Computed values

When BaSiO₃(001) [P2₁2₁2₁]/InSe(0001) [P6₃/mmc] is calculated with r2SCAN+rVV10 with HSE06 band edges, the VBO (film relative to the substrate) is -0.94 eV and the CBO (film relative to the substrate) is 4.40 eV.
We ran r2SCAN+rVV10 with dielectric-dependent hybrid r2SCAN band edges on Pnma LaInO3(100) on Pm-3m BaSnO3(110) (remark: this method missed its lab check) and found that its VBO (film relative to the substrate) is 0.49 eV and its CBO (film relative to the substrate) is 2.15 eV. As measured, the interface of BaSnO3 with LaInO3 (perovskite) has a conduction band offset of 1.6 eV (in size, approximate).
When InGaAs₂(001) [P4̄m2] [zincblende (100)]/ZnSe(100) [F4̄3m], fit 2 is calculated with r2SCAN+rVV10 (remark: not checked against measurements), the VBO (film relative to the substrate) is 0.49 eV and the CBO (film relative to the substrate) is -1.05 eV.
When Dy₂O₂Te(103) [I4/mmm]/GaAs(110) [F4̄3m] is calculated with r2SCAN+rVV10 with HSE06 band edges (remark: 4f levels left out), the VBO (film relative to the substrate) is -0.12 eV and the CBO (film relative to the substrate) is 0.24 eV.
We ran r2SCAN+rVV10 with HSE06 band edges on CuInS₂(110) [I4̄2d]/Ga₂AsP(112) [P4̄m2] [zincblende (110)], fit 2 (remark: not checked against measurements) and found that its VBO (film relative to the substrate) is -0.38 eV and its CBO (film relative to the substrate) is -0.95 eV.
We ran r2SCAN+rVV10 with HSE06 band edges on V₂O₅(001) [P2₁/m]/HfO₂(101) [P4₂/nmc] and found that its VBO (film relative to the substrate) is -1.48 eV and its CBO (film relative to the substrate) is -4.95 eV.
We ran r2SCAN+rVV10 with HSE06 band edges on AlP(110) [F4̄3m]/GeS(100) [Pnma] and found that its VBO (film relative to the substrate) is -0.39 eV and its CBO (film relative to the substrate) is 0.19 eV.
When CdS(100) [F4̄3m]/ZnSnAs₂(100) [I4̄2d], fit 2 is calculated with r2SCAN+rVV10 with HSE06 band edges (remark: not checked against measurements), the VBO (film relative to the substrate) is -1.20 eV and the CBO (film relative to the substrate) is 0.27 eV.